{"formula": "PtAl", "sg": "P213", "case": "isolated 1.46 nm thick (100) slab, slab of 12 atomic layers ending in Al/Pt on each side, both truncated 0.92 Å above the next Al/Pt plane, 300 K, current flow along the in-plane <100> axis of lower conductance", "xc": "PBEsol on rescaled r2SCAN geometries", "remark": "not checked against measurements", "ballistic conductance per unit width [G₀/nm]": 4.70, "ballistic conductance per unit cross-sectional area [×10¹⁵ S/m²]": 0.250, "per-area ballistic conductance ratio (G/A)/(G/A)_bulk": 1.20, "σ/σ_bulk (same constant τ)": 1.20}
{"formula": "WSi2 (tungsten disilicide)", "sg": "I4/mmm", "case": "isolated 0.39 nm thick (001) slab, slab of 3 atomic planes cleaved to leave Si 1.29 Å above the underlying W plane on each face, conduction along [010] at 300 K", "xc": "RPBE on rescaled r2SCAN geometries", "remark": "not checked against measurements; a lower magnetic state may have been missed", "ballistic conductance per unit width [G₀/nm]": 7.36, "ballistic conductance per unit cross-sectional area [×10¹⁵ S/m²]": 1.45, "per-area ballistic conductance ratio (G/A)/(G/A)_bulk": 11.1, "σ/σ_bulk (same constant τ)": 8.69}
{"formula": "NiAl (nickel monoaluminide)", "sg": "Pm-3m", "case": "isolated 0.2 nm thick (110) slab, 1-atomic-layer slab, [001] transport direction, 300 K", "xc": "PBEsol on rescaled r2SCAN geometries", "remark": "not checked against measurements", "ballistic conductance per unit width [G₀/nm]": 2.39, "ballistic conductance per unit cross-sectional area [×10¹⁵ S/m²]": 0.913, "per-area ballistic conductance ratio (G/A)/(G/A)_bulk": 0.918, "σ/σ_bulk (same constant τ)": 0.497}
{"formula": "CuAl2 (copper dialuminide)", "sg": "I4/mcm", "case": "isolated 0.99 nm thick (110) slab, 9 atomic planes, both surfaces truncated at the Al plane 1.35 Å above the next Al plane, ordered array of 4.9 F adatoms per nm² on the upper surface, current in the [001] direction at 300 K", "xc": "DFT-r2SCAN", "remark": "not checked against measurements", "ballistic conductance per unit width [G₀/nm]": 7.09, "ballistic conductance per unit cross-sectional area [×10¹⁵ S/m²]": 0.556, "per-area ballistic conductance ratio (G/A)/(G/A)_bulk": 0.498, "σ/σ_bulk (same constant τ)": 0.298, "ballistic conductance relative to the clean film along the same crystal direction": 0.609}